Simulation summary

* Zn3S2Te [No. 9], As_S (site 1 of 2), sublattice concentration 1/12: SOGGA (remark: doubtful: the moment doesn't fit the electron count, so bands are partly filled on this k-mesh) net spin magnetisation per cell 0.797 μ_B, maximum spin magnetic moment on a single atom 0.124 μ_B